Relaxed structures from a DFT study of interstitial Cu at the P core of the Lomer edge dislocation in InP (F-43m)

They can include metastable forms and reference structures, such as a clean host or a free molecule. Learned potentials proposed many of the starting structures, and made any amorphous part.

The defect in the dipole's cell (CuIn280P280, charge +1), relaxed in r2SCAN:
561
Lattice="20.6708 -20.9767 -2.0937 20.6722 20.9767 2.0832 0 0 16.707" pbc="T T T"
In 20.688 -18.777 -0.01
P 18.729 -17.208 -0.01
P 22.823 -17.22 -0.01
In 21.258 -12.764 -0.01
In 25.395 -12.787 -0.011
In 17.202 -12.642 -0.008
In 13.126 -12.444 -0.007
P 23.343 -11.256 -0.011
P 27.553 -11.339 -0.012
P 19.277 -11.198 -0.009
P 11.016 -11.093 -0.006
P 15.226 -11.094 -0.008
In 8.943 -6.915 -0.006
In 13.085 -6.912 -0.007
In 17.185 -6.832 -0.008
In 21.197 -6.738 -0.01
In 25.353 -6.731 -0.011
In 33.796 -6.651 -0.013
In 29.578 -6.647 -0.012
P 11.01 -5.529 -0.007
P 6.917 -5.428 -0.009
P 15.106 -5.434 -0.008
P 19.121 -5.228 -0.009
P 23.233 -5.223 -0.01
P 27.412 -5.172 -0.011
P 35.964 -5.177 -0.014
P 31.688 -5.058 -0.013
In 9.672 -1.216 -0.019
In 12.409 -1.231 -0.01
In 1.518 -0.797 -0.018
In 16.326 -0.849 -0.009
In 20.477 -0.768 -0.01
In 24.684 -0.734 -0.011
In 38.679 -0.742 -0.015
In 28.965 -0.644 -0.012
In 34.409 -0.647 -0.013
P 20.214 -20.211 2.081
In 23.119 -15.755 2.092
In 18.997 -15.739 2.08
P 25.28 -14.298 2.079
P 21.101 -14.238 2.082
P 17.114 -14.078 2.08
In 19.291 -9.751 2.08
In 23.36 -9.753 2.079
In 27.545 -9.788 2.078
In 11.016 -9.688 2.081
In 15.212 -9.689 2.08
P 8.913 -8.32 2.082
P 13.114 -8.319 2.081
P 17.267 -8.252 2.08
P 25.448 -8.251 2.078
P 21.309 -8.217 2.079
P 29.619 -8.201 2.077
In 11.013 -4.123 2.081
In 7.11 -4.033 2.082
In 14.98 -4.019 2.081
In 18.896 -3.766 2.079
In 23.013 -3.738 2.078
In 27.258 -3.659 2.077
In 36.111 -3.667 2.075
In 31.684 -3.508 2.076
P 12.968 -2.581 2.082
P 9.07 -2.547 2.08
P 5.248 -2.275 2.083
P 16.786 -2.281 2.08
P 20.878 -2.221 2.079
P 25.043 -2.206 2.078
P 38.329 -2.212 2.074
P 29.36 -2.113 2.077
P 34.015 -2.115 2.075
Cu 4.16 -0.237 2.084
In 8.527 2.017 2.082
In 13.549 2.004 2.08
In 17.834 2.18 2.079
In 22.011 2.213 2.078
In 26.102 2.251 2.078
In 37.278 2.254 2.074
In 4.251 2.393 2.083
In 29.915 2.762 2.076
In 33.467 2.761 2.076
P 11.022 3.213 2.081
P 15.585 3.613 2.08
P 6.515 3.672 2.082
P 19.854 3.717 2.079
P 23.985 3.766 2.078
P 27.807 4.073 2.077
P 35.575 4.075 2.075
P 31.692 4.475 2.076
In 8.948 8.029 2.082
In 13.099 8.012 2.081
In 17.317 8.171 2.08
In 21.451 8.199 2.078
In 25.505 8.327 2.077
In 29.582 8.528 2.077
P 11.025 9.615 2.081
P 15.159 9.628 2.08
P 19.365 9.711 2.079
P 23.429 9.772 2.077
P 27.48 9.877 2.077
In 25.521 14.131 2.077
In 17.346 14.233 2.079
In 21.499 14.222 2.077
P 19.467 15.742 2.076
P 23.581 15.732 2.071
In 20.698 -18.765 4.169
P 22.865 -17.265 4.157
P 18.729 -17.209 4.167
In 21.257 -12.764 4.172
In 25.394 -12.789 4.172
In 17.202 -12.643 4.168
In 13.126 -12.444 4.169
P 23.343 -11.256 4.167
P 27.553 -11.34 4.167
P 19.277 -11.198 4.169
P 11.016 -11.093 4.169
P 15.226 -11.095 4.168
In 8.943 -6.915 4.17
In 13.085 -6.912 4.168
In 17.185 -6.832 4.169
In 21.197 -6.738 4.168
In 25.353 -6.731 4.166
In 33.796 -6.651 4.165
In 29.577 -6.647 4.166
P 11.011 -5.53 4.169
P 6.917 -5.428 4.173
P 15.106 -5.434 4.169
P 19.121 -5.228 4.168
P 23.233 -5.223 4.167
P 27.412 -5.172 4.166
P 35.964 -5.177 4.164
P 31.688 -5.058 4.165
In 9.67 -1.218 4.181
In 12.407 -1.23 4.173
In 1.518 -0.798 4.185
In 16.326 -0.849 4.169
In 20.477 -0.767 4.167
In 24.684 -0.734 4.166
In 38.679 -0.742 4.163
In 28.964 -0.644 4.165
In 34.409 -0.647 4.164
P 7.96 0.638 4.183
P 14.113 0.617 4.17
P 3.728 0.731 4.161
P 18.292 0.737 4.167
P 22.484 0.768 4.167
P 26.698 0.829 4.166
P 36.679 0.832 4.162
P 30.574 1.379 4.164
P 32.807 1.38 4.164
In 11.026 4.812 4.172
In 15.392 5.104 4.169
In 6.671 5.15 4.189
In 19.591 5.191 4.168
In 23.711 5.231 4.167
In 27.694 5.507 4.165
In 35.686 5.511 4.164
In 31.691 5.828 4.164
P 13.124 6.446 4.169
P 8.934 6.465 4.174
P 17.434 6.664 4.168
P 21.603 6.725 4.167
P 25.595 6.895 4.166
P 29.585 7.136 4.165
P 33.795 7.139 4.164
In 11.02 11.176 4.171
In 15.161 11.177 4.169
In 19.344 11.21 4.168
In 23.414 11.214 4.166
In 27.495 11.277 4.166
P 17.258 12.717 4.168
P 21.395 12.75 4.167
P 25.439 12.716 4.166
P 13.091 12.773 4.17
In 19.677 17.22 4.167
In 23.804 17.169 4.167
P 21.827 18.729 4.167
In 5.799 -0.847 4.272
P 20.229 -20.209 6.256
In 23.124 -15.783 6.254
In 18.998 -15.74 6.256
P 21.111 -14.253 6.253
P 25.278 -14.309 6.254
P 17.115 -14.079 6.256
In 19.292 -9.752 6.259
In 23.36 -9.754 6.256
In 27.545 -9.789 6.256
In 11.017 -9.688 6.256
In 15.212 -9.69 6.256
P 8.914 -8.32 6.257
P 13.115 -8.319 6.256
P 17.267 -8.253 6.258
P 25.448 -8.252 6.255
P 21.31 -8.217 6.256
P 29.619 -8.202 6.254
In 11.017 -4.125 6.26
In 7.071 -4.024 6.27
In 14.981 -4.018 6.258
In 18.897 -3.765 6.256
In 23.013 -3.737 6.255
In 27.258 -3.659 6.254
In 36.113 -3.665 6.253
In 31.686 -3.508 6.253
P 9.066 -2.569 6.261
P 12.97 -2.581 6.261
P 5.246 -2.298 6.291
P 16.787 -2.28 6.257
P 20.879 -2.22 6.256
P 25.044 -2.205 6.255
P 38.331 -2.209 6.253
P 29.361 -2.113 6.253
P 34.017 -2.114 6.252
In 8.538 2.024 6.276
In 13.55 2.005 6.26
In 4.245 2.221 6.286
In 17.835 2.18 6.256
In 22.012 2.213 6.255
In 26.102 2.251 6.255
In 37.28 2.253 6.251
In 29.915 2.761 6.253
In 33.468 2.762 6.253
P 11.029 3.217 6.261
P 6.486 3.626 6.256
P 15.587 3.613 6.257
P 19.855 3.717 6.256
P 23.985 3.766 6.255
P 27.808 4.073 6.253
P 35.576 4.074 6.252
P 31.692 4.475 6.253
In 8.947 8.027 6.265
In 13.099 8.012 6.258
In 17.316 8.171 6.257
In 21.451 8.199 6.256
In 25.505 8.327 6.254
In 29.582 8.528 6.253
P 11.025 9.614 6.26
P 15.159 9.628 6.258
P 19.365 9.711 6.257
P 23.429 9.772 6.255
P 27.48 9.877 6.254
In 25.521 14.131 6.255
In 17.346 14.233 6.258
In 21.499 14.222 6.257
P 19.467 15.742 6.259
P 23.581 15.732 6.262
In 20.699 -18.76 8.344
P 22.861 -17.261 8.343
P 18.726 -17.208 8.344
In 21.262 -12.775 8.344
In 25.393 -12.797 8.343
In 17.203 -12.643 8.345
In 13.128 -12.445 8.345
P 23.344 -11.261 8.343
P 27.551 -11.344 8.342
P 19.282 -11.204 8.344
P 11.018 -11.093 8.344
P 15.228 -11.095 8.344
In 8.951 -6.922 8.35
In 13.09 -6.915 8.346
In 17.186 -6.831 8.345
In 21.198 -6.738 8.344
In 25.354 -6.731 8.342
In 29.579 -6.647 8.342
In 33.799 -6.649 8.341
P 11.017 -5.534 8.347
P 15.108 -5.434 8.346
P 19.123 -5.227 8.344
P 23.234 -5.223 8.343
P 27.413 -5.172 8.342
P 35.967 -5.176 8.341
P 31.69 -5.058 8.341
In 12.397 -1.227 8.348
In 1.564 -0.765 8.35
In 16.323 -0.848 8.346
In 20.476 -0.767 8.344
In 24.684 -0.734 8.343
In 38.693 -0.735 8.34
In 28.965 -0.644 8.342
In 34.413 -0.645 8.341
P 7.943 0.625 8.35
P 14.11 0.616 8.347
P 3.761 0.737 8.34
P 18.291 0.737 8.344
P 22.484 0.768 8.343
P 26.699 0.829 8.343
P 36.685 0.831 8.339
P 30.575 1.379 8.341
P 32.809 1.38 8.341
In 15.391 5.104 8.346
In 19.591 5.19 8.345
In 23.712 5.231 8.344
In 27.695 5.507 8.342
In 35.687 5.51 8.34
In 31.692 5.828 8.341
P 13.124 6.446 8.347
P 8.922 6.451 8.348
P 17.434 6.664 8.345
P 21.603 6.725 8.344
P 25.595 6.895 8.342
P 29.586 7.136 8.342
P 33.796 7.139 8.34
In 11.02 11.176 8.348
In 15.162 11.178 8.346
In 19.346 11.211 8.346
In 23.416 11.217 8.343
In 27.496 11.278 8.343
P 17.259 12.717 8.347
P 25.441 12.718 8.345
P 13.092 12.773 8.347
P 21.397 12.751 8.347
In 19.68 17.225 8.348
In 23.801 17.195 8.346
P 6.93 -5.44 8.352
In 9.659 -1.221 8.35
In 5.739 -0.839 8.363
In 11.025 4.813 8.35
In 6.657 5.118 8.355
P 21.821 18.74 8.357
P 20.229 -20.209 10.432
In 23.124 -15.783 10.432
In 18.998 -15.74 10.432
P 21.111 -14.252 10.434
P 25.278 -14.309 10.432
P 17.115 -14.078 10.434
In 19.293 -9.752 10.431
In 23.36 -9.754 10.429
In 27.545 -9.789 10.428
In 11.021 -9.693 10.435
In 15.214 -9.691 10.433
P 8.919 -8.328 10.435
P 13.117 -8.321 10.434
P 17.269 -8.253 10.432
P 25.448 -8.252 10.43
P 21.31 -8.217 10.431
P 29.619 -8.202 10.429
In 11.019 -4.126 10.435
In 7.067 -4.017 10.435
In 14.981 -4.017 10.434
In 18.897 -3.765 10.433
In 23.014 -3.737 10.432
In 27.259 -3.659 10.43
In 36.118 -3.662 10.429
In 31.688 -3.507 10.429
P 9.069 -2.572 10.434
P 12.971 -2.579 10.435
P 5.255 -2.28 10.436
P 16.788 -2.28 10.433
P 20.88 -2.22 10.432
P 25.045 -2.205 10.431
P 38.337 -2.207 10.428
P 29.362 -2.113 10.43
P 34.019 -2.114 10.429
In 8.517 2.019 10.436
In 13.545 2.007 10.434
In 4.216 2.19 10.437
In 17.834 2.18 10.433
In 22.012 2.213 10.432
In 26.102 2.251 10.431
In 37.279 2.254 10.428
In 29.916 2.761 10.43
In 33.467 2.762 10.429
P 11.023 3.213 10.435
P 6.463 3.615 10.436
P 15.585 3.612 10.434
P 19.855 3.717 10.433
P 23.985 3.766 10.432
P 27.808 4.072 10.43
P 35.575 4.075 10.429
P 31.692 4.475 10.43
In 8.943 8.02 10.435
In 13.098 8.013 10.435
In 17.317 8.171 10.434
In 21.451 8.199 10.432
In 25.506 8.327 10.431
In 29.583 8.528 10.43
P 11.021 9.611 10.435
P 15.159 9.628 10.434
P 19.366 9.711 10.434
P 23.43 9.772 10.431
P 27.481 9.876 10.431
In 25.525 14.138 10.432
In 17.35 14.236 10.435
In 21.508 14.23 10.434
P 19.472 15.746 10.438
P 23.587 15.742 10.436
In 20.698 -18.765 12.519
P 22.865 -17.265 12.529
P 18.729 -17.208 12.521
In 21.257 -12.764 12.515
In 25.394 -12.79 12.514
In 17.202 -12.642 12.522
In 13.127 -12.444 12.524
P 23.343 -11.256 12.518
P 27.553 -11.34 12.517
P 19.277 -11.198 12.52
P 11.017 -11.093 12.525
P 15.227 -11.094 12.523
In 8.951 -6.922 12.521
In 13.09 -6.915 12.522
In 17.187 -6.832 12.521
In 21.199 -6.739 12.52
In 25.354 -6.731 12.519
In 29.579 -6.647 12.518
In 33.798 -6.65 12.517
P 11.017 -5.534 12.523
P 6.93 -5.44 12.519
P 15.109 -5.435 12.522
P 19.123 -5.228 12.521
P 23.234 -5.223 12.52
P 27.413 -5.172 12.519
P 35.967 -5.176 12.516
P 31.69 -5.058 12.517
In 9.659 -1.221 12.519
In 12.396 -1.227 12.522
In 1.564 -0.765 12.525
In 5.738 -0.839 12.51
In 16.323 -0.848 12.521
In 20.476 -0.767 12.521
In 24.685 -0.734 12.52
In 38.693 -0.735 12.516
In 28.965 -0.644 12.519
In 34.413 -0.645 12.517
P 7.943 0.625 12.522
P 14.11 0.616 12.521
P 3.761 0.737 12.534
P 18.291 0.737 12.521
P 22.484 0.768 12.52
P 26.699 0.829 12.52
P 36.685 0.831 12.516
P 30.576 1.379 12.518
P 32.809 1.38 12.518
In 11.025 4.813 12.519
In 6.657 5.118 12.516
In 15.391 5.104 12.521
In 19.591 5.191 12.521
In 23.712 5.231 12.52
In 27.695 5.507 12.518
In 35.686 5.511 12.517
In 31.692 5.829 12.518
P 13.124 6.446 12.522
P 8.922 6.451 12.523
P 17.434 6.664 12.522
P 21.603 6.725 12.521
P 25.595 6.895 12.519
P 29.587 7.137 12.518
P 33.796 7.141 12.517
In 11.02 11.176 12.521
In 15.162 11.177 12.522
In 19.347 11.212 12.521
In 23.416 11.217 12.52
In 27.496 11.279 12.519
P 17.259 12.716 12.522
P 25.441 12.718 12.519
P 13.092 12.773 12.522
P 21.398 12.752 12.521
In 19.695 17.237 12.521
In 23.815 17.211 12.52
P 21.835 18.757 12.52
P 20.214 -20.211 14.607
In 23.119 -15.756 14.595
In 18.997 -15.739 14.608
P 25.28 -14.298 14.606
P 21.101 -14.238 14.606
P 17.114 -14.078 14.611
In 19.292 -9.751 14.609
In 23.36 -9.753 14.607
In 27.546 -9.788 14.606
In 11.017 -9.688 14.613
In 15.212 -9.69 14.611
P 8.914 -8.32 14.614
P 13.115 -8.319 14.612
P 17.267 -8.252 14.61
P 25.448 -8.252 14.607
P 21.31 -8.217 14.609
P 29.619 -8.202 14.606
In 11.017 -4.125 14.61
In 7.071 -4.024 14.601
In 14.982 -4.019 14.61
In 18.897 -3.765 14.609
In 23.014 -3.738 14.608
In 27.258 -3.659 14.607
In 36.113 -3.665 14.604
In 31.686 -3.508 14.606
P 9.066 -2.569 14.609
P 12.971 -2.582 14.608
P 5.246 -2.298 14.581
P 16.788 -2.281 14.609
P 20.879 -2.221 14.609
P 25.044 -2.206 14.608
P 38.331 -2.209 14.602
P 29.361 -2.113 14.607
P 34.016 -2.114 14.605
In 8.538 2.024 14.596
In 13.55 2.005 14.608
In 4.245 2.221 14.588
In 17.835 2.18 14.609
In 22.012 2.212 14.609
In 26.103 2.251 14.608
In 37.28 2.253 14.604
In 29.916 2.762 14.606
In 33.468 2.762 14.606
P 11.029 3.216 14.609
P 6.485 3.626 14.616
P 15.587 3.613 14.61
P 19.855 3.717 14.609
P 23.985 3.766 14.609
P 27.808 4.073 14.607
P 35.575 4.075 14.606
P 31.692 4.475 14.606
In 8.947 8.027 14.605
In 13.099 8.012 14.61
In 17.317 8.171 14.61
In 21.451 8.199 14.609
In 25.506 8.327 14.608
In 29.583 8.528 14.607
P 11.025 9.614 14.61
P 15.159 9.627 14.61
P 19.366 9.711 14.609
P 23.43 9.772 14.608
P 27.481 9.876 14.607
In 25.525 14.138 14.606
In 17.35 14.236 14.608
In 21.508 14.23 14.607
P 19.472 15.746 14.605
P 23.587 15.742 14.604
In 5.799 -0.846 16.601
P 7.96 0.638 16.689
P 14.113 0.617 16.698
P 3.728 0.731 16.713
P 18.292 0.737 16.698
P 22.484 0.768 16.697
P 26.698 0.829 16.696
P 36.679 0.832 16.693
P 30.574 1.379 16.695
P 32.807 1.38 16.694
In 11.026 4.812 16.698
In 15.391 5.104 16.699
In 6.671 5.15 16.683
In 19.591 5.19 16.698
In 23.712 5.231 16.697
In 27.694 5.507 16.695
In 35.686 5.511 16.694
In 31.691 5.828 16.695
P 13.124 6.445 16.7
P 8.934 6.465 16.697
P 17.434 6.664 16.698
P 21.603 6.725 16.697
P 25.595 6.895 16.696
P 29.586 7.137 16.695
P 33.795 7.139 16.695
In 11.02 11.176 16.699
In 15.162 11.177 16.698
In 19.346 11.211 16.697
In 23.416 11.217 16.696
In 27.496 11.278 16.695
P 17.259 12.717 16.697
P 25.441 12.718 16.694
P 13.092 12.773 16.699
P 21.397 12.751 16.694
In 19.68 17.225 16.694
In 23.801 17.195 16.695
P 21.821 18.74 16.683
